Within rVV10, trigonal tin carbide (SnC) (space group P3m1) is found to have a crystal density of 6.207 g/cc, an average nearest-neighbor distance ⟨dNN⟩ of 2.088 angstrom, an a-axis length of 3.190 angstrom, a cell parameter along the c axis of 11.90 angstrom and a mean first-shell distance at the Sn site of 2.174 angstrom. SnGeSi2O8 (space group P3) was studied in PBE, where its CBM effective mass equals 0.56 m_0.